Calculated properties

Q: What does the filling of voids (r²SCAN) give for Mg2ZnO3 in P-3m1 (element: H)?
A: The hydrogen uptake in atoms per formula unit is 2.